Computed values

* trigonal Y<sub>3</sub>Se<sub>2</sub> (P-3m1, #164), sulfur replacing selenium, on 1 of 14 sublattice sites: HSE06 substitution energy -0.41 eV
* tetragonal Bi<sub>2</sub>AlIn (I-42d, #122), germanium replacing indium, on 1 of 8 sublattice sites: MS2 (remark: doubtful: it includes the strain energy of another functional's geometry) substitution energy 0.75 eV
* orthorhombic AlNb<sub>4</sub>C<sub>2</sub> (Cmcm, #63), germanium replacing aluminum, on 1 of 4 sublattice sites: r2SCAN substitution energy -0.43 eV
* orthorhombic AlGa<sub>6</sub>P<sub>4</sub>As<sub>3</sub> (Imm2, #44), germanium replacing phosphorus (site 2 of 4), on 1 of 8 sublattice sites: PBEsol substitution energy 1.40 eV
* cubic InMn<sub>4</sub>Nb (F-43m, #216), mercury replacing indium, on 1 of 4 sublattice sites: HSE06 (remark: doubtful: it includes the strain energy of another functional's geometry) substitution energy 0.11 eV
* A15 IrTi<sub>3</sub>, aluminum replacing titanium, on 1 of 24 sublattice sites: r2SCAN substitution energy -0.45 eV
* 1T-PtS<sub>2</sub>, tantalum replacing platinum, on 1 of 9 sublattice sites: rev-vdW-DF2 substitution energy -0.93 eV
* tetragonal Pd<sub>2</sub>RuTa (P4/mmm, #123), iron replacing ruthenium, on 1 of 8 sublattice sites: optPBE-vdW (remark: doubtful: it includes the strain energy of another functional's geometry) substitution energy 0.25 eV